DFT results

SrCaAs$_{2}$ [P$\bar{6}$2m, hexagonal] by r2SCAN+rVV10 → formation energy from the elements -1.26 eV atom⁻¹
Mg$_{8}$Pd$_{2}$Cu [C2/m, monoclinic] by r2SCAN meta-GGA → formation energy from the elements -0.29 eV atom⁻¹
BaPdSn$_{4}$ [Cmcm, orthorhombic] by r2SCAN meta-GGA → plasma energy 4.54 eV, root mean square (RMS) electron velocity on the Fermi surface 6.53 ×10⁵ m/s, ρ$_{0}$ × λ 16.8 ×10⁻¹⁶ Ω m², minimum plasma energy ħω_p 4.31 eV, largest principal plasma frequency 4.66 eV, figure of merit ρλ along the optimal transport axis 15.9 ×10⁻¹⁶ Ω m²
BiSnSbO$_{6}$ [P312, trigonal] by r2SCAN meta-GGA → shear modulus of elasticity 65.8 GPa, modulus of elasticity in tension 172 GPa, Poisson's ratio ν 0.30, calculated density 7.34 g/cm3, inverse volume compressibility 138 GPa, Ranganathan–Ostoja-Starzewski anisotropy index 0.61